{"compound": "CaTi2O4", "space_group": "Cmcm, orthorhombic", "method": "r2SCAN, with independent particles", "film's extinction coefficient k at 193 nm": 0.90, "film's refractive index n at 193 nm": 2.32}
{"compound": "hafnium(IV) oxide (HfO2)", "space_group": "Pa-3, cubic", "measured": "HfO2 (phase not stated): band gap = 5.68 eV", "method": "HSE", "calculated band gap [eV]": 5.54}
{"compound": "Pd5Cu2In2", "space_group": "Cmcm", "system": "(001) surface", "method": "r²SCAN", "work function [eV]": 4.55}
{"compound": "Cs2Au3 (100)", "space_group": "Immm, orthorhombic", "method": "r2SCAN+rVV10", "work function [eV]": 2.39}